Simulation summary

r2SCAN gives an O atom (bonded to 1 In, 2 Ga and 1 Zn; 3.92 Å from the defect) at an O vacancy holding one H (charge -1; as H on metal; the missing O was bonded to 2 In and 2 Zn; nearest metals In at 1.5 Å, In at 2.1 Å, Zn at 2.5 Å, Zn at 2.6 Å and Ga at 3.9 Å) in amorphous InGaZnO4 with a low mass density of 5.24 g cm⁻³ (remark: such values missed their lab check; a learned potential made the glass; metals trap two of the electrons, and in HSE06 such forms are almost never as stable as charge +1) a quadrupole coupling C_Q of ¹⁷O of 2.73 MHz and a field-gradient asymmetry η of 0.76.